First-principles data

compound; system; functional; remark; result
O(ads) on Ir(211) with an existing CO coverage of 7.3 nm⁻²; supercell area of 1.09 nm²; rev-vdW-DF2; "the layer rearranges into a higher form than its reference, and a lower one may exist; the layer has a lower arrangement that the search missed"; shortest adsorbate-to-substrate O–Ir bond distance 1.92 angstrom
C2H5OH on the adsorbate-free IrO2(110) surface; molecularly adsorbed at 0.83 per nm²; r2SCAN+rVV10; "the thin slab distorts; at best metastable, as a reacted form is lower in r2SCAN+rVV10"; "shortest O(adsorbate)-Ir(surface) bond length 2.08 angstrom; shortest H(adsorbate)-Ir(surface) bond length 1.86 angstrom; shortest O-H···O hydrogen bond length, from the adsorbate's H to the acceptor 1.65 angstrom; largest O-H bond length change upon adsorption 0.062 angstrom; largest C-H bond length change upon adsorption 0.058 angstrom; largest C-O bond length change upon adsorption 0.023 angstrom"